Computed values

| Compound | System | Functional | Remark | Result |
|---|---|---|---|---|
| vacuum-separated HfO₂ (101) slab containing 5 cation planes and constructed from the tetragonal structure (space group P42/nmc) | indexed on a 3.6 × 3.6 × 5.2 Å cell, at +1.5% biaxial strain, bare | PBEsol on r2SCAN+rVV10 geometries | not checked against measurements; it may have no barrier to the lower form; only metastable | surface energy (mean of both faces, relative to the equally strained crystal) 1.29 J m⁻²; ΔE vs. unstrained bulk m-phase (P21/c) 515.8 meV per cation; magnitude of the vacuum potential step across the slab 0.02 eV |
| isolated slab with 8 metal-atom layers built from bulk P21/c ZrO₂ in the (011) orientation | at -3% biaxial strain, bare | r2SCAN+rVV10 | not checked against measurements | surface energy (mean of both faces, relative to the equally strained crystal) 1.77 J m⁻²; ΔE vs. unstrained bulk m-phase (P21/c) 556.8 meV per cation; energy of the bulk counterpart under the same strain above the strain-free bulk P21/c phase 62.7 meV per cation; magnitude of the vacuum potential step across the slab 0.00 eV |
| a free-standing (100) film of 4 cation layers cut from polar orthorhombic (Pca21) Hf0.5Zr0.5O2 | polar axis c, Hf and Zr in alternate planes, with 2 × (O replaced by 2 F) on each face per 26 Å² cell | r2SCAN+rVV10 | not checked against measurements | surface energy (mean of both faces, relative to the crystal and free HF and H2O at 0 K) -1.09 J m⁻²; ΔE vs. bulk m-phase (P21/c) and free HF and H₂O at 0 K -395.5 meV per cation; parent-crystal ΔE vs. bulk monoclinic (P21/c) 38.7 meV per cation; reaction energy ΔEr of the pristine film with HF, releasing H₂O, per O replaced by 2 F (negative if favourable) -2.323 eV; E_vac at the face with positive polarisation charge referenced to E_vac at the face with negative polarisation charge -0.03 eV; change in ionization potential relative to the bare film (from the bulk VBM, averaged over both surfaces) 1.62 eV |